We ran DFT (PBEsol) on RhCo3 in P-6m2 (+1% uniaxial strain along [0001]) and found that its magnetic moment is 1.39 μB per atom.